Simulation summary

Crystal; Symmetry; System; Method; Remark; Surface energy [J/m²]
CdCu2SiTeS3; Cm; (010) surface plane; r²SCAN; -; 0.48
Ga2BeS4; I-42m; (101) surface plane; PBEsol; -; 0.68
HfZrAu2Ga2; P-6m2; (10-12) surface; r²SCAN; -; 1.67
HfTa3Si2; Fmm2; (131) surface; r²SCAN; -; 2.56
Cu16B15AsSe32; I-4; (100) surface plane; r²SCAN; perhaps lowered by a distortion; 0.57
Ti3ON; Imm2; (010) surface; r²SCAN; -; 1.62
CuNi15Si24; P3m1; (10-13) surface plane, non-spin-polarized; r²SCAN; -; 1.68
WV7Sc8O32; P1; (010) surface plane; r²SCAN; may be polar; 0.58
NbCrCa2O6; P21/c; (111) surface plane; PBEsol; -; 1.39
InCo6Sc12; Im-3; (301) surface plane; r²SCAN; -; 1.57
Au5Ag; Cm; (001) surface plane; r²SCAN; -; 0.91
Ga2Hg5Se8; I-4m2; (110) surface plane; r2SCAN+rVV10; -; 0.39
Ga3Cu3Te4Se2; C2; (501) surface plane; r²SCAN; -; 0.39
Pd15MgLa16Sb32; I-42m; (101) surface plane; r2SCAN+rVV10; -; 1.01
Ir7Cr3; C2/m; (001) surface plane; r²SCAN; -; 3.08
VSn3Ag8Te4S8; Fmm2; (113) surface plane; r2SCAN+rVV10; -; 0.46